First-principles data

zincblende MgSe; Boltzmann equation in r²SCAN; relative coherence contribution to the lattice thermal conductivity at 300 K (BTE, r2SCAN): 0.65 %; ratio of maximum to minimum directional lattice thermal conductivity at 300 K from the Boltzmann transport equation with the r2SCAN functional: 1.00; minimum principal component of κph(300 K) from the BTE at the r²SCAN level: 26.86 W/m-K; average phonon linewidth-to-frequency ratio at 300 K from the Boltzmann transport equation with r2SCAN: 0.75 %; κl,avg at T = 300 K (r²SCAN): 26.9 W/m-K
Na2HgSiO4 [I-42m]; TASK; calculated bandgap energy: 2.23 eV